Simulation summary

According to DFT (r2SCAN), hexagonal RbScS2 (P6_3/mmc) has a lowest zone-center optical phonon frequency (negative if imaginary) of 59.17 1/cm, a direction-averaged optical dielectric constant of 5.110, a directionally averaged long-wavelength refractive index of 2.260 and a linear birefringence (e-ray index minus o-ray index) of -0.300.
According to PET-OMat-S (machine-learned potential), rhombohedral Pb2CdSnSe4 (R-3m) (remark: without LO-TO splitting) has a highest-frequency Γ mode without LO–TO splitting of 150 1/cm.
According to TM, monoclinic LaSc2In3Te6 (Cm) (remark: doubtful: it includes the strain energy of another functional's geometry) has an energy relative to the composition-weighted average of ScInTe2 and LaInTe2 in their R3m forms of 13.79 meV atom⁻¹.
At the vdW-DF3-opt2 level, trigonal In2ZrBr6 (P-3m1) shows an average electron effective mass of 0.80 m_0.
According to PET-OMat-S (machine-learned potential), trigonal InAl2NAs2 (P3m1) has a formation enthalpy of -0.3 eV atom⁻¹.
According to hybrid DFT (HSE06), orthorhombic In3GaP2As2 (Amm2) (+2.25% shear strain between [100] and [010]) has a mean NN distance of 2.502 angstrom, a minimum first-shell distance around P of 2.466 angstrom and a distance from P to its farthest first-shell neighbor of 2.588 angstrom.
According to DFT (LDA), tetragonal Sr4Sb2O (I4mm) (remark: doubtful: it includes the strain energy of another functional's geometry) has a formation enthalpy of -1.7 eV atom⁻¹.
According to mBEEF, orthorhombic InAuSb2 (Cmmm) has a mean density of states in a window of roughly ±0.2 eV centred on E_F of 0.534 states/eV per atom and an average v_F of 7.157 10⁵ m/s.
According to rev-vdW-DF2, triclinic W2SSe3 (P-1) has a formation enthalpy of -0.6 eV atom⁻¹.
According to DFT-PBEsol, CdHgS2 (R3m) (at 4.5 GPa) has a volume per atom of 23 Å3/atom.
According to optB86b-vdW, monoclinic Ge4S2SeTe (Cm) has a calculated minimum direct energy gap of 0.387 eV.
According to hybrid DFT (HSE06), rhombohedral PbGe3O8 (R-3) has a formation enthalpy of -1.3 eV atom⁻¹.